Calculated properties

formula & case & method & remark & result \\
\hline
180° domain wall on (110) in polar orthorhombic (Pca21) Hf₀.₅Zr₀.₅O₂ & with the tetragonal pattern kept and the polar layers in register, cations ordered in planes that alternate along c & r2SCAN+rVV10 & not checked against measurements; the cell's two walls differ & areal energy density of the domain wall 342.6 mJ/m²; domain-wall migration barrier for a one-step shift of the whole wall, with O staying in its cation tetrahedron 69.9 mJ/m² \\
180° domain wall on (100) in polar orthorhombic (Pca21) ZrO₂ & with the tetragonal pattern reversed and the polar layers in register, at +1% biaxial strain across the polar axis & LDA on r2SCAN+rVV10 geometries & not checked against measurements & areal energy density of the domain wall 254.3 mJ/m²; coherent wall-motion barrier per step with O passing through the cation plane 26.3 mJ/m² \\
180° polarization domain wall on (31-40) in wurtzite-structure ZnO & kinked IDB*, kink spacing 3½ cells, migrating by kink motion, +5% biaxial strain perpendicular to the polar axis & LDA on r2SCAN+rVV10 geometries & not checked against measurements & areal energy density of the domain wall 135.2 mJ/m²; E_a for one-step motion of the whole domain wall, per unit area 26.8 mJ/m² \\
180° polarization domain wall on (10-10) in wurtzite-structure Al₀.₆₆₇Mg₀.₁₆₇Zr₀.₁₆₇N & IDB* zigzag wall, one random alloy configuration, 216-site supercell & LDA on r2SCAN+rVV10 geometries & not checked against measurements & areal energy density of the domain wall 169 mJ/m²; mean barrier for uniform one-step translation of the domain wall without kinks or nuclei 290 mJ/m² \\
180° polarization domain wall on (31-40) in wurtzite-structure BeO & kinked IDB*, kink spacing 3½ cells, migrating by kink motion, -2% biaxial strain perpendicular to the polar axis & PBEsol & not checked against measurements & areal energy density of the domain wall 270.3 mJ/m²; E_a for one-step motion of the whole domain wall, per unit area 155.2 mJ/m²; change in polarization across the domain wall 260.5 μC/cm2 \\
the 180° domain wall on (010) in polar orthorhombic (Pca21) HfO2 & with the tetragonal pattern reversed and the polar layers in register, which is locally Pbca, at -1% biaxial strain across the polar axis & r2SCAN & not checked against measurements; a lower form on the path isn't counted & areal energy density of the domain wall -48.8 mJ/m²; coherent wall-motion barrier per step with O passing through the cation plane 233.6 mJ/m² \\
the 180° domain wall on (31-40) in wurtzite GaN & an IDB* with a kink every 3½ cells, whose step moves those kinks, at +4% biaxial strain across the polar axis & r2SCAN & not checked against measurements & areal energy density of the domain wall 280.4 mJ/m²; E_a for one-step motion of the whole domain wall, per unit area 116.3 mJ/m²; change in polarization across the domain wall 240.2 μC/cm2 \\
180° polarization domain wall on (10-10) in wurtzite-structure Al₀.₅₀₀Sc₀.₂₅₀Y₀.₂₅₀N & IDB* zigzag wall, one random alloy configuration, 216-site supercell & PBEsol on r2SCAN+rVV10 geometries & not checked against measurements & areal energy density of the domain wall 140 mJ/m²; mean barrier for uniform one-step translation of the domain wall without kinks or nuclei 201 mJ/m² \\
180° polarization domain wall on (21-30) in wurtzite-structure SiC & kinked IDB*, kink spacing 2½ cells, migrating by kink motion, -2% biaxial strain perpendicular to the polar axis & LDA on r2SCAN+rVV10 geometries & not checked against measurements & areal energy density of the domain wall 616.6 mJ/m²; E_a for one-step motion of the whole domain wall, per unit area 410.6 mJ/m² \\
180° polarization domain wall on (10-10) in wurtzite-structure BN & zigzag inversion domain wall, IDB* model & r2SCAN+rVV10 & not checked against measurements & areal energy density of the domain wall 835.9 mJ/m²; change in polarization across the domain wall 426.3 μC/cm2 \\
the 180° domain wall on (21-30) in wurtzite InN & an IDB* with a kink every 2½ cells, whose step moves those kinks, at +2% biaxial strain across the polar axis & LDA on r2SCAN+rVV10 geometries & not checked against measurements; one structure has almost no gap & areal energy density of the domain wall 226.9 mJ/m²; E_a for one-step motion of the whole domain wall, per unit area 110.9 mJ/m² \\
the 180° domain wall on (11-20) in wurtzite MgSe & the armchair inversion boundary & LDA on r2SCAN+rVV10 geometries & not checked against measurements & areal energy density of the domain wall 95.3 mJ/m²; E_a for one-step motion of the whole domain wall, per unit area 92.8 mJ/m² \\
the 180° domain wall on (11-20) in wurtzite CuI & the armchair inversion boundary, at -3% biaxial strain across the polar axis & PBEsol & not checked against measurements; a lower form on the path isn't counted & areal energy density of the domain wall -20.2 mJ/m² \\
180° polarization domain wall on (11-20) in wurtzite-structure Ga₀.₅₆₇Sc₀.₄₃₃N & armchair 180° wall, one random site decoration, 240 sites & PBEsol on r2SCAN+rVV10 geometries & not checked against measurements & areal energy density of the domain wall 196 mJ/m²; mean barrier for uniform one-step translation of the domain wall without kinks or nuclei 130 mJ/m² \\
180° polarization domain wall on (10-10) in wurtzite-structure Al₀.₇₅₀In₀.₂₅₀N & IDB* zigzag wall, one random alloy configuration, 216-site supercell & HSE06 on r2SCAN+rVV10 geometries & not checked against measurements & areal energy density of the domain wall 227 mJ/m²; mean barrier for uniform one-step translation of the domain wall without kinks or nuclei 553 mJ/m² \\
180° polarization domain wall on (21-30) in wurtzite-structure Zn₀.₅₀₀Mg₀.₅₀₀O & IDB* inversion domain boundary, kinks every 2½ unit cells, wall step by motion of these kinks, one realization of random disorder on 216 sites & HSE06 on r2SCAN+rVV10 geometries & not checked against measurements & areal energy density of the domain wall 143 mJ/m² \\
the 180° domain wall on (10-10) in wurtzite Al0.500Mg0.250Si0.250N & the zigzag inversion boundary IDB*, one random arrangement of 216 sites & PBEsol on r2SCAN+rVV10 geometries & not checked against measurements & areal energy density of the domain wall 220 mJ/m²; mean barrier for uniform one-step translation of the domain wall without kinks or nuclei 464 mJ/m² \\
180° polarization domain wall on (31-40) in wurtzite-structure ZnS & kinked IDB*, kink spacing 3½ cells, migrating by kink motion, -2% biaxial strain perpendicular to the polar axis & PBEsol & not checked against measurements & areal energy density of the domain wall 203.5 mJ/m²; E_a for one-step motion of the whole domain wall, per unit area 77.7 mJ/m²; change in polarization across the domain wall 136.3 μC/cm2 \\
the 180° domain wall on (10-10) in wurtzite Al0.796Sc0.204N & the zigzag inversion boundary IDB*, one random arrangement of 216 sites & r2SCAN+rVV10 & not checked against measurements & areal energy density of the domain wall 192 mJ/m² \\
180° polarization domain wall on (10-10) in wurtzite-structure MgS & zigzag inversion domain wall, IDB* model & r2SCAN & not checked against measurements & areal energy density of the domain wall 82.7 mJ/m²; E_a for one-step motion of the whole domain wall, per unit area 190.2 mJ/m²; change in polarization across the domain wall 108.9 μC/cm2 \\
180° domain wall on (010) in polar orthorhombic (Pca21) Zr₀.₇₅Hf₀.₂₅O₂ & with the tetragonal pattern reversed and the polar layers in register, which is locally Pbca, cations ordered with one Hf in each 12-atom cell & r2SCAN+rVV10 & not checked against measurements & areal energy density of the domain wall -26.4 mJ/m²; coherent wall-motion barrier per step with O passing through the cation plane 209.6 mJ/m²; field that removes the barrier for the whole wall to move at 0 K (with oxygen crossing the cation plane) 13 MV/cm; change in polarization across the wall, with oxygen crossing the cation plane 133.5 μC/cm2; interfacial expansion normal to the DW -3 pm \\
180° polarization domain wall on (10-10) in wurtzite-structure AgI & zigzag inversion domain wall, IDB* model & LDA on r2SCAN+rVV10 geometries & not checked against measurements; sensitive to the k-mesh; a lower form on the path isn't counted & areal energy density of the domain wall -26.7 mJ/m² \\
the 180° domain wall on (10-10) in wurtzite Al0.667Sc0.167Ga0.167N & the zigzag inversion boundary IDB*, one random arrangement of 216 sites & LDA on r2SCAN+rVV10 geometries & not checked against measurements & areal energy density of the domain wall 214 mJ/m²; mean barrier for uniform one-step translation of the domain wall without kinks or nuclei 433 mJ/m² \\
180° polarization domain wall on (21-30) in wurtzite-structure AlP & kinked IDB*, kink spacing 2½ cells, migrating by kink motion, -3% biaxial strain perpendicular to the polar axis & r2SCAN+rVV10 & not checked against measurements & areal energy density of the domain wall 297.5 mJ/m²; E_a for one-step motion of the whole domain wall, per unit area 194.8 mJ/m²; electric field that suppresses the barrier to collective motion of the entire domain wall at 0 K 30 MV/cm; change in polarization across the domain wall 198.1 μC/cm2 \\
180° polarization domain wall on (11-20) in wurtzite-structure Zn₀.₇₅₀Ca₀.₂₅₀O & armchair 180° wall, one random site decoration, 240 sites & PBEsol on r2SCAN+rVV10 geometries & not checked against measurements & areal energy density of the domain wall 144 mJ/m²; mean barrier for uniform one-step translation of the domain wall without kinks or nuclei 81 mJ/m² \\
the 180° domain wall on (10-10) in wurtzite Al0.917Ga0.083N & the zigzag inversion boundary IDB*, one random arrangement of 216 sites & r2SCAN+rVV10 & not checked against measurements & areal energy density of the domain wall 263 mJ/m²; mean barrier for uniform one-step translation of the domain wall without kinks or nuclei 557 mJ/m² \\
180° polarization domain wall on (11-20) in wurtzite-structure CdS & armchair IDB, ε_11 = ε_22 = +3% (3 = polar axis) & PBEsol & not checked against measurements & areal energy density of the domain wall 91.9 mJ/m²; E_a for one-step motion of the whole domain wall, per unit area 73.5 mJ/m²; change in polarization across the domain wall 96.1 μC/cm2 \\
180° polarization domain wall on (10-10) in wurtzite-structure Ga₀.₆₃₀Sc₀.₃₇₀N & IDB* zigzag wall, one random alloy configuration, 216-site supercell & PBEsol on r2SCAN+rVV10 geometries & not checked against measurements & areal energy density of the domain wall 177 mJ/m²; mean barrier for uniform one-step translation of the domain wall without kinks or nuclei 284 mJ/m² \\
180° polarization domain wall on (10-10) in wurtzite-structure Al₀.₈₃₃Y₀.₀₈₃B₀.₀₈₃N & IDB* zigzag wall, one random alloy configuration, 216-site supercell & LDA on r2SCAN+rVV10 geometries & not checked against measurements; the walls aren't all flat & areal energy density of the domain wall 251 mJ/m²; mean barrier for uniform one-step translation of the domain wall without kinks or nuclei 511 mJ/m² \\
180° polarization domain wall on (21-30) in wurtzite-structure Ga₀.₉₃₅Sc₀.₀₆₅N & IDB* inversion domain boundary, kinks every 2½ unit cells, wall step by motion of these kinks, one realization of random disorder on 216 sites & r2SCAN on r2SCAN+rVV10 geometries & not checked against measurements & areal energy density of the domain wall 319 mJ/m² \\
the 180° domain wall on (11-20) in R3c LiTaO3 & the Y wall, at -2% biaxial strain across the polar axis & r2SCAN & not checked against measurements & areal energy density of the domain wall 93.2 mJ/m²; E_a for one-step motion of the whole domain wall, per unit area 37.6 mJ/m²; change in polarization across the domain wall 131.5 μC/cm2 \\
180° domain wall on (010) in polar orthorhombic (Pca21) Hf₀.₇₅₀Ti₀.₂₅₀O₂ & phase flip of the tetragonal pattern, polar layers coincident across the wall, Pbca-like local stacking, a single random decoration of 168 lattice sites & HSE06 on r2SCAN+rVV10 geometries & not checked against measurements & areal energy density of the domain wall 29 mJ/m²; mean barrier for the wall to move one step, held flat (with oxygen crossing the cation plane) 272 mJ/m² \\